{"formula": "W4GaS8", "sg": "F-43m", "case": "(001) surface, 9.8 Å film", "xc": "PBE", "mean distance to the nearest neighbour [Å]": 2.336, "distance between the film's outermost nuclei [Å]": 7.665, "shortest distance between two atoms [Å]": 2.294}
{"formula": "O6PbSrTiZr", "sg": "Pmm2", "xc": "PBE", "volume [Å³ per atom]": 13.8}